First-principles data

When orthorhombic ScMo5 in Cmmm is calculated with PBEsol (remark: without LO-TO splitting), the highest phonon wavenumber at q = 0 (without LO–TO splitting) is 286 cm^-1.
We ran HSE06 on tetragonal ScInBiO2 in I4mm (remark: without LO-TO splitting) and found that its highest phonon wavenumber at q = 0 (without LO–TO splitting) is 565 cm^-1.